[r²SCAN ΔSCF on r²SCAN+rVV10 geometries] pristine (001) facet of C54-type TiSi2, surface Ti atom (bonded to 4 Si, and to 2 O and Ru of the adsorbate; level with the adsorbate-free surface's top heavy atom) beside reacted RuO4 (split into O3Ru (on Si and Ti) and O (on Si and Ti)), θ = 0.64 nm⁻² (remark: its lab check passed, but had no case like this; the thin slab distorts; the surface is metastable, as it has a lower form; other products may be lower): core-level Ti 2p3/2 binding-energy shift (relative to the substrate's own line) = 0.95 eV, initial-state part of the Ti 2p3/2 shift (relative to the substrate's own line) = 1.24 eV, final-state (screening) part of the Ti 2p3/2 shift (relative to the substrate's own line) = -0.29 eV